Formula & Space group & Theory & Mean interband ε2 from 800 to 2500 nm \\
\hline
tetragonal Ni$_2$AuAl & #123 & DFT (r2SCAN) & 41 \\
Y2Ni4Ge3P & P4mm & DFT (r2SCAN) & 23 \\
trigonal TiVGeC & #164 & DFT (r2SCAN) & 35 \\
rhombohedral ZnGa$_2$Al$_4$ & #166 & DFT (r2SCAN) & 80 \\
tetragonal BaCoAl$_4$Si$_2$ & #123 & DFT (r2SCAN) & 30 \\
Mg2Pt9Ga & P4/mmm & DFT (r2SCAN) & 40 \\
orthorhombic ZrCo$_6$Ge$_6$ & #71 & DFT (r2SCAN) & 29 \\
tetragonal La$_2$Sc$_2$CSb$_2$ & #139 & DFT (r2SCAN) & 15 \\
Ti2ZnC & P63/mmc & DFT (r2SCAN) & 29 \\
tetragonal SrRuIrSi$_2$ & #119 & DFT (r2SCAN) & 14 \\
orthorhombic Hf$_3$Ga$_3$Al & #63 & DFT (r2SCAN) & 25 \\
monoclinic Sr$_2$PtP & #11 & r²SCAN+rVV10 & 7.6 \\
tetragonal La$_2$Ni$_3$AuGe$_4$ & #115 & DFT (r2SCAN) & 28 \\
orthorhombic YZnGa$_2$ & #63 & DFT (r2SCAN) & 33 \\
orthorhombic La$_2$RuGe$_3$ & #69 & DFT (r2SCAN) & 27 \\
tetragonal NbVMo$_4$ & #123 & DFT (r2SCAN) & 43 \\
Zr3TlS & Cmcm & DFT (r2SCAN) & 31 \\
Ti6CBi & R-3m & DFT (r2SCAN) & 29 \\
ScNiRhCu & Pmmm & DFT (r2SCAN) & 21 \\
CaAu3 & P63/mmc & DFT (r2SCAN) & 41 \\
orthorhombic TaFeRuIr & #47 & DFT (r2SCAN) & 43 \\
tetragonal NdPt$_3$B & #99 & DFT (r2SCAN) & 29 \\
orthorhombic AgMgSnSe$_4$ & #74 & r²SCAN+rVV10 & 10 \\
hexagonal UPt$_3$ & - & DFT (r2SCAN) & 27 \\